Calculated properties

* SnTe4Zr (P2/m, no. 10), freestanding sheet, 2-layer stack: PBE+D3(BJ) mean nearest-neighbour distance 2.895 Å, distance between the outermost atomic planes 10.22 Å, average layer-to-layer distance 6.606 Å
* B4MoW (R3m, no. 160), (11-20) facet, film thickness 4.5 Å: DFT (PBEsol) mean nearest-neighbour distance 1.887 Å, distance between the top and bottom atomic planes of the slab 3.102 Å, shortest interatomic distance 1.657 Å
* Bi2S3Sb2Se3, freestanding sheet: DFT (PBE) mean nearest-neighbour distance 2.787 Å, distance between the outermost atomic planes 7.082 Å, a-axis lattice constant 4.049 Å, b lattice parameter 7.025 Å, average distance between S and its 3 nearest neighbours 2.803 Å, average distance between Se and its 3 nearest neighbours 2.898 Å
* S8SnTi2Zr (Pm, no. 6), freestanding sheet, 1-layer slab: PBE+D3(BJ) mean nearest-neighbour distance 2.450 Å, distance between the outermost atomic planes 3.263 Å, a-axis lattice constant 3.522 Å, b lattice parameter 12.24 Å
* Ni2Pt (P-3m1, no. 164), (10-11) facet, film thickness 10.7 Å: DFT (PBEsol) mean nearest-neighbour distance 2.428 Å, distance between the top and bottom atomic planes of the slab 9.219 Å, shortest interatomic distance 2.342 Å
* Cu4OSe (P-43m, no. 215), (1 1 0) facet, film thickness 13.2 Å: DFT (PBEsol) mean nearest-neighbour distance 1.968 Å, distance between the top and bottom atomic planes of the slab 9.851 Å, shortest interatomic distance 1.846 Å
* HfCo2Si (P4/mmm), (110) surface, 7.9 Å film: DFT (PBEsol) mean nearest-neighbour distance 2.423 Å, distance between the top and bottom atomic planes of the slab 6.524 Å, shortest interatomic distance 2.300 Å
* Al2Ga2GeO8 (C2/m, no. 12), (0 0 1) facet, film thickness 15.2 Å: DFT (PBEsol) mean nearest-neighbour distance 1.825 Å, distance between the top and bottom atomic planes of the slab 14.60 Å, shortest interatomic distance 1.742 Å
* BaLi4N2 (I4_1/amd, no. 141), (1 1 0) facet, film thickness 6.8 Å: DFT (PBE) mean nearest-neighbour distance 2.015 Å, distance between the top and bottom atomic planes of the slab 6.095 Å, shortest interatomic distance 1.856 Å
* CuI (copper(I) iodide) (P3m1, no. 156), freestanding sheet, 4-layer stack: PBE+D3(BJ) mean nearest-neighbour distance 2.607 Å, distance between the outermost atomic planes 25.27 Å, average layer-to-layer distance 7.128 Å
* ZrO2 (zirconia), film with its surfaces parallel to the (100) planes, thickness ~7 Å, S replacing the outermost O atoms: DFT (PBEsol) mean nearest-neighbour distance 2.175 Å, distance between the outermost atomic planes 7.373 Å, first-neighbor distance from a substitutional site to the film's host atoms 2.539 Å
* BeCo2Ti (Fm-3m, no. 225), (1 1 0) facet, film thickness 3.9 Å: DFT (PBE) mean nearest-neighbour distance 2.286 Å, distance between the top and bottom atomic planes of the slab 2.237 Å, shortest interatomic distance 2.271 Å